compound; symmetry; system; method; remark; result
Cl⁻ + MoF₂Cl⁺ ion-pair channel of gas-phase MoF₂Cl₂ under electron impact; -; -; ωB97M-V//ωB97X-D3(BJ); not checked against measurements; Eth (thermochemical, 0 K) 8.97 eV
freestanding HfO₂ membrane with (112) faces and 8 cation layers, derived from the tetragonal P42/nmc polymorph; -; 3.6 x 3.6 x 5.2 Å reference cell for hkl, uncovered surfaces; r²SCAN+rVV10; "not checked against measurements; it may have no barrier to the lower form; only metastable"; "mean M–(μ_3-O) bond distance on the face with the lower vacuum energy level 2.16 Å; avg. O Bader charge (bound to 3 cations, lower-E_vac face) -1.31 e"
amorphous SiO₂ film surface with an areal OH density of 4.1/nm²; -; "reaction O-[C3H9Si]* + MoOCl4 → O-MoCl4(O[C3H9Si])* at a full inhibitor layer of (dimethylamino)trimethylsilane (bound by SiMe3(NMe2) + H* → SiC3H9* + C2H7N; 2.8 per nm²), cell footprint 1.45 nm², gas pressure set to 10 Pa"; transition-state theory on r²SCAN+rVV10; "not checked against measurements; one patch of a glass that a learned potential made; the product can fall back, so it assumes a further step that takes 1 s; the slab has a lower form; with estimated vibrations"; "log10(net TOF / s⁻¹) at 250 °C, without competing reactions -14.7; log10(net TOF / s⁻¹) at 400 °C, without competing reactions -13.4; log10(net TOF / s⁻¹) at 550 °C, without competing reactions -13.5"
bare W(110) surface; -; "tetrakis(dimethylamido)hafnium adsorbed on a full inhibitor layer of thiophene (bound by thiophene → C4H4S*; 2.7 per nm²), supercell area of 1.48 nm²"; rev-vdW-DF2//r²SCAN+rVV10; not checked against measurements; adsorption energy of the intact molecule, negative when bound -0.85 eV
gaseous Ge(OMe)4; -; name: tetramethoxygermane; ωB97M-V//ωB97X-D3(BJ); not checked against measurements; "vertical ionisation energy (VIE) 10.39 eV; adiabatic ionization potential 9.50 eV; adiabatic EA 0.01 eV; negative-ion vertical detachment energy 2.04 eV"
the gas-phase dissociative ionization e⁻ + TaF3(NH2) → TaF3 + NH2⁺ + 2 e⁻; -; -; B2GP-PLYP-D3(BJ)//ωB97X-D3(BJ); not checked against measurements; Eth (thermochemical, 0 K) 14.80 eV
hydroxylated monoclinic ZrO2(-111), with 4.5 bridging OH per nm²; -; "reaction [C4H9S]* + MoCl5 → Cl* + [C4H9S]MoCl4 at a full inhibitor layer of butanethiol (bound by BuSH + OH* → C4H9S* + H2O; 3.0 per nm²), 1.33 nm² cell, gas at 10 Pa"; transition-state theory on optB88-vdW//r²SCAN+rVV10; "not checked against measurements; in the adsorbed product the ligand only bridges to the surface; with estimated vibrations"; "Ea for desorption of the gaseous product (Arrhenius, 400 °C) 1.89 eV; log10 k_des (k_des in s⁻¹) for the gaseous product at 400 °C 5.5"
atomic C adsorbed on Ru(0001) precovered with 5.9 I per nm²; -; 1.02 nm² cell; rev-vdW-DF2; this method missed its lab check on clean surfaces; "E_f (vs. CH₄(g), H₂(g)) 1.78 eV; adsorption energy relative to that on the clean surface (positive = destabilized) 0.67 eV"
bare NiAl(110); -; "surface Al atom (bonded to 6 Ni and 2 Al, and to N of the adsorbate; 0.2 Å above the adsorbate-free surface's top heavy atom) beside intact adsorbed HNMe2, coverage 1.08 per nm²"; r²SCAN ΔSCF on r²SCAN+rVV10 geometries; its lab check passed, but had no case like this; "Al 2p3/2 core-level shift with respect to the substrate line 0.30 eV; Al 2p3/2 CLS in the initial-state approximation, relative to the substrate peak 0.42 eV; ΔBE_final(Al 2p3/2) vs. substrate peak -0.12 eV"
F_ad on the Si-terminated (112) facet of tetragonal MoSi₂; -; -; detailed balance with unit sticking on r²SCAN+rVV10//rev-vdW-DF2; the same calculation in rev-vdW-DF2 missed its lab check on binding energies; "common logarithm of the desorption rate coefficient k_des in s⁻¹ at 200 °C -44.0; common logarithm of the desorption rate coefficient k_des in s⁻¹ at 300 °C -33.8; common logarithm of the desorption rate coefficient k_des in s⁻¹ at 400 °C -26.6"
ligand redistribution BBr₃(g) + SiH₂Cl₂(g) → BBr₂Cl(g) + SiH₂BrCl(g); -; -; CCSD(T)//ωB97X-D3(BJ); not checked against measurements; enthalpy of reaction at 298 K -3.7 kJ mol⁻¹
amorphous mixed oxide of indium, gallium and zinc in the atomic proportions 2:1:3; -; "Ga atom (neighbours O at 1.82, 1.86, 1.91, 2.06 and 2.15 Å; nearest metal Zn at 2.66 Å), melt-quench model no. 2, without defects"; LAK ΔSCF on r²SCAN geometries; "not checked against measurements; a learned potential made the glass"; Ga 2p binding energy relative to the average for gallium in the defect-free film -0.11 eV
aqueous cleavage of the Si-O bond of Si(CH(CH3)2)(OH)2-OSiH3 (a cluster model of a low-k film or a silane's monolayer) by F⁻; -; extra explicit waters: 3, etchant: 1 M, mechanism: associative; r²SCAN-D4/SMD//B3LYP-D4; this method missed its lab check; "Gibbs free energy of activation ΔG‡ at 25 °C for the greatest climb from the reactants or any previously reached minimum 63.7 kJ mol⁻¹; log10 of the Eyring rate constant per bond (s⁻¹) at 25 °C and 1 M etchant 1.6"
amorphous In-Zn mixed oxide with a molar In-to-Zn ratio of 1:1; -; hydroxyl's H at interstitial H (charge +1); r2SCAN meta-GGA; "such values missed their lab check, which had only other elements; a learned potential made the glass; some sites aren't minima in HSE06; most sites include a lasting rearrangement of the glass"; "absolute ²H quadrupole coupling constant C_Q, averaged over 15 sites 0.210 MHz; lower end of the range of ²H C_Q magnitudes at 15 sites 0.087 MHz; maximum magnitude of the ²H quadrupolar coupling constant C_Q over 15 sites 0.295 MHz; variability (1 SD) in the magnitude of the ²H QCC (C_Q) across 15 sites 0.070 MHz; ²H quadrupole coupling e²qQ/h (C_Q), average magnitude over the 5 sites with the H-bearing O bonded to 2 In and 1 Zn 0.186 MHz; size of the quadrupole coupling C_Q of ²H (mean over the 4 sites where its O is bonded to 3 In) 0.220 MHz"
reduced-density amorphous InGaZnO₄ (ρ = 5.53 g cm⁻³); -; "H atom (of a hydroxyl; nearest O at 0.964 and 2.50 Å; its O has In at 2.15 Å (which has 6 O), In at 2.19 Å (6 O), In at 2.48 Å (6 O)) at interstitial H (charge +1; as a hydroxyl; nearest metals In at 2.6 Å, Zn at 2.7 Å, In at 2.8 Å, Ga at 3.0 Å and In at 3.1 Å)"; HSE06 on r²SCAN geometries; "such values missed their lab check, which had only other elements; a learned potential made the glass"; "C_Q (e²qQ/h) of ²H 0.310 MHz; quadrupolar asymmetry parameter ηQ 0.03"
F-43m InAs containing 5.6×10²⁰ cm⁻³ of B_In defects (3.12% of In sites); -; neutral dopants in a periodic supercell, lattice constants fixed at the undoped r2SCAN+rVV10 values, without SOC; r2SCAN meta-GGA; not checked against measurements; "dopant-induced VB edge shift (host-core reference) -0.006 eV; Bloch spectral weight of the VB edge 95 %; B contribution to the valence band maximum 0.3 %; ΔEC on doping (host-core aligned) -0.120 eV; CBM spectral weight 94 %; atom-projected weight of B at the conduction band edge EC 2.2 %"
an O vacancy with added H near the interface of amorphous HfO2 on amorphous InGaZnO4; -; 2.4 Å into the amorphous InGaZnO4 from interface 1; HISS; "one site in one model; includes a wider rearrangement of the stack; a lower structure may be missing; the passivant doesn't stay bonded at the defect; its depth differs with its charge; not checked against measurements"; passivation reaction energy referenced to H₂ molecules, with the Fermi level at mid-gap of amorphous InGaZnO₄ (negative = exothermic) -2.38 eV
InP(100)-(2×2), ending in P dimers with one H each; -; "surface P atom (bonded to H, P and 2 In; 0.4 Å below the surface's top heavy atom; one of 4 alike)"; PBEsol ΔSCF on r²SCAN+rVV10 geometries; its lab check passed, but had no case like this; "P 2p3/2 binding energy (referenced to the vacuum level, calibrated to one measured line) 134.34 eV; P 2p3/2 core-level shift with respect to the substrate line 0.98 eV"
reaction Rh(C2H4)2Cp(g) + 1/4 CH3OH(g) → Rh(s) + 2 C2H4(g) + 5/2 C2H2(g) + 1/4 CO(g) + 1/2 H2(g); -; -; CCSD(T) with measured sublimation enthalpies; -; reaction enthalpy at 298 K 4.99 eV
β-silicon nitride; P6₃/m; manganese substituting for silicon, total spin moment of 4 μB in the -1 charge state and 5 μB in the -2 charge state; r²SCAN + one-dimensional multiphonon theory with HSE06 coupling; "from an extrapolated curve; other routes probably dominate; such values missed their lab check badly, and real capture can be far faster"; direct nonradiative multiphonon hole capture cross section at T = 300 K, initial charge state -2 1.3e-22 cm²
bare Cu(111) surface; -; "reaction [C4H4N]* + Hf(NMe2)4 → NMe2* + [C4H4N]Hf(NMe2)3* (Hf(NMe2)4 = tetrakis(dimethylamido)hafnium) at a full inhibitor layer of pyrrole (bound by pyrrole → C4H4N* + ½ H2; 4.0 per nm²), cell footprint 1.48 nm², gas pressure set to 10 Pa"; transition-state theory on r²SCAN+rVV10; "not checked against measurements; with estimated vibrations"; "lg(A/s⁻¹) for the forward reaction of the adsorbed reactant, T = 250 °C 9.9; decadic logarithm of the rate coefficient in s⁻¹ for reaction out of the adsorbed state at 250 °C -7.7"
gas-phase reaction SiMe → Si + Me; -; -; a collision-limit estimate on CCSD(T)//PBE0-D3(BJ); not checked against measurements; "common logarithm of an upper bound on the high-pressure-limit rate constant in s⁻¹ at 200 °C -15.3; common logarithm of an upper bound on the high-pressure-limit rate constant in s⁻¹ at 300 °C -9.8; common logarithm of an upper bound on the high-pressure-limit rate constant in s⁻¹ at 400 °C -5.9"
gaseous NFCl; -; name: chlorofluoronitrogen; binary-encounter-Bethe (BEB) theory on Hartree-Fock orbitals with an ωB97M-V threshold; not checked against measurements; "electron-impact ionisation rate coefficient for Maxwellian electrons at kT = 2 eV 5e-17 m³/s; electron-impact ionisation rate coefficient for Maxwellian electrons at kT = 3 eV 5.3e-16 m³/s; electron-impact ionisation rate coefficient for Maxwellian electrons at kT = 5 eV 4.4e-15 m³/s; electron-impact ionisation rate coefficient for Maxwellian electrons at kT = 10 eV 2.8e-14 m³/s"
otherwise clean AlN(11-20); -; reaction H* + H* → H2(g) (recombinative desorption) at two bonded surface atoms (Al-H and N-H), 1.07 nm² cell; RPBE//r²SCAN+rVV10; not checked against measurements; "reaction energy with products at infinite separation 0.60 eV; energy change of reaction up to the adsorbed products 0.60 eV; energy of desorption of the gaseous product 0.00 eV"